Calculated properties

[r²SCAN+rVV10//rev-vdW-DF2] surface decomposition of SiHI* to SiH* + I* on the Si termination of NbSi2(10-12) (remark: the same calculation in rev-vdW-DF2 missed its lab check; the saddle is mainly another motion than the bond's breaking): barrier height from the adsorbed reactant to the transition state = 0.52 eV
[optB88-vdW//rev-vdW-DF2] *SiCl2I → *SiClI + *Cl on t-WSi2(112) (tetragonal phase, Si-terminated) (remark: the same calculation in rev-vdW-DF2 missed its lab check; the saddle has no imaginary mode on a rigid slab): barrier height from the adsorbed reactant to the transition state = 0.21 eV